First-principles data

According to HSE06, Ba₄SnGe₃O₁₂ (space group #1) has a lattice constant a of 4.509 Å, a lattice constant b of 5.880 Å, a lattice constant c of 13.19 Å, a density of 5.120 g/cm³, a mean distance to the nearest neighbour of 1.949 Å and a shortest distance from Ge to its first shell of neighbours of 1.714 Å.

At the r2SCAN level, Cd₃Hg₂Se₄Te (space group #44) shows a calculated smallest direct gap of 0.198 eV.

According to LDA, Ir₂Cu₃Al₃ (space group #156) (+1.5% biaxial strain in the (0001) plane) has a volume of 14.1 Å³/atom.

At the optB86b-vdW level, CrAl₁₂ (space group #204) shows a density of states within about 0.4 eV of the Fermi level of 0.399 states/eV per atom.

At the PBEsol level, Au₂Al₂S₃Te (space group #5) shows a hole mass (harmonic mean over directions) of 0.414 m_e.

At the r2SCAN level, SrRhO₆Br (space group #149) shows a volume of 13.4 Å³/atom.

According to r2SCAN+D3(BJ), VPtS₂Te₂ (space group #10) has a formation energy of -0.56 eV/atom.

According to r2SCAN, ZrNb₂Mn (space group #123) (+1.5% uniaxial strain along [110]) has a volume of 17.4 Å³/atom.

According to PBEsol, CuHg₂AlSe₄ (space group #8) has a volume of 24.9 Å³/atom.

According to HSE06, Sr₂Sc₂O₅ (space group #123) has a volume of 14.5 Å³/atom.

According to PBEsol, BaRu₃Cu₂ (space group #191) has a lowest optical phonon at the zone centre (negative if imaginary) of -101.6 cm⁻¹.

At the PBEsol level, LaAgIn₅ (space group #123) (-0.75% biaxial strain in the (001) plane) shows a volume of 24.8 Å³/atom.

At the PET-OMat-S (machine-learned potential) level, Pb₃CdSSe₃ (space group #99) (-0.5% biaxial strain in the (001) plane) shows an energy relative to the unstrained cell of 0.525 meV/atom and a mean in-plane stress, positive in tension of -0.609 GPa.

According to HSE06, Zr₁₀PdPt (space group #12) has a formation energy of -0.25 eV/atom.

According to r2SCAN, Cu2Ge (space group Fm-3m) has a density of states within about 0.2 eV of the Fermi level of 0.367 states/eV per atom, a mean Fermi velocity of 10.78 10⁵ m/s, a shear modulus (Hill average) of 24.44 GPa, a Young's modulus (Hill average) of 68.38 GPa, an elastic constant C11 of 130.9 GPa and an elastic constant C12 of 103.6 GPa.

According to HSE06, Cd₄ZnS₃Te₂ (space group #8) has a calculated smallest direct gap of 1.489 eV.